r2SCAN+rVV10 gives NaSrZn2GaSi in Fmmm a density of 4.02 g/cm³, an energy above competing phases of 152 meV/atom, a cohesive energy of 2.57 eV/atom and a states at Fermi level of 0.45 per eV per atom.

r2SCAN gives a (102) slab of MgBeTe2 (magnesium beryllium telluride) in I-42d, #122 an ionization potential of 5.76 eV.

r2SCAN+rVV10 predicts that AsCd2P3Si2 in C2, #5 has a volume of 21.7 Å³/atom.

r2SCAN predicts that a (110) slab of TaMo intermetallic in Cmmm, #65 has a work function of 4.25 eV.

r2SCAN+rVV10 predicts that F6InSb in R-3, #148 has a magnetic moment of 0.00 μB/atom.

Boltzmann equation in r2SCAN gives Sr3Hf2O7 (strontium hafnium oxide) in Cmc2_1, #36 (temperature: 300) a mean lattice thermal conductivity in r2SCAN at 300 K of 2.5 W/(m K), a lattice thermal conductivity in its worst direction at 300 K by the Boltzmann equation in r2SCAN of 2.16 W/(m K), a ratio of the best direction's lattice thermal conductivity to the worst's at 300 K by the Boltzmann equation in r2SCAN of 1.28, a mean width of the phonons, as a share of their frequency, at 300 K by the Boltzmann equation in r2SCAN of 4.10 % and a share of the lattice thermal conductivity that is tunnelling between modes at 300 K by the Boltzmann equation in r2SCAN of 26.00 %.

r2SCAN+U predicts that Y3VO6 (yttrium vanadium oxide) in R-3, #148 has a free path beyond which half of the heat is carried at 300 K by the Boltzmann equation in r2SCAN+U of 24.3 nm and a share of the heat-carrying phonons' scattering that is by four-phonon collisions in r2SCAN+U at 300 K of 2.62 %.

r2SCAN predicts that the (101) surface of CaMnSb2 in P4/nmm has a surface energy of 0.62 J/m2.